GGA-PBEsol gives hexagonal CsZrI3 (cesium zirconium iodide) in P63/mmc (keeping the CsTiI3 lattice) a mean nearest-neighbour distance of 3.123 angstrom and a mean distance d_avg of the 8 nearest atoms from the Zr site of 2.989 angstrom.
EAM (force field) gives monoclinic Ta-Cu-Au compound TaCu5Au4 in C2/m a bulk modulus of 130 GPa.
MACE-MPA-0 (machine-learned potential) predicts that Co7GeSi6 in P4/mmm has a ΔE_f of -0.39 eV per atom.
PET-OMat-S (machine-learned potential) gives tetragonal Ta-Nb-Mo compound Ta2NbMo3 in I4/mmm (I4/mmm chemical order, 67% hetero-pairs) a ΔE_f of -0.15 eV per atom.
GGA-PBEsol gives V3FeAl2C2 in P3m1 (-1% biaxial strain in the (0001) plane) an electronic density of states near the Fermi level (within about 0.2 eV) of 0.543 states/eV per atom, a spin polarization near the Fermi level of -10.10 %, a largest atomic spin magnetic moment of 1.359 μB, a strain-induced change in total energy of 2.738 meV atom⁻¹ and an average in-plane normal stress (+ tensile, − compressive) of -3.637 GPa.
HSE gives HgIn4As4S in R3m a calculated band gap of 0.33 eV.
MACE-MPA-0 (machine-learned potential) predicts that Zr7W6O30 in P3 (on the lattice of Ti7W6O30) has a lowest zone-center optical phonon frequency (negative if imaginary) of 38.94 cm-1.
BEEF-vdW predicts that rhombohedral Ti3MoC4 (titanium molybdenum carbide) in R-3m has a mean atomic volume of 10.2 Å^3/atom.